Computed values

crystal & case & theory & remark & E_B(Ta 4f7/2) (E_F = 0, calibrated to one experimental line) [eV] & Ta 4f7/2 chemical shift referenced to the substrate's own Ta 4f7/2 line [eV] \\
\hline
bare Ta(110) & surface Ta atom (bonded to H and 10 Ta; level with the adsorbate-free surface's top heavy atom; one of 2 alike) beside the adsorbed product of the step NH2* → NH* + H* (earlier: NH2 is adsorbed alone), coverage 0.81 per nm² & RPBE ΔSCF on r2SCAN+rVV10 geometries & the product may have lower forms & 21.91 & 0.34 \\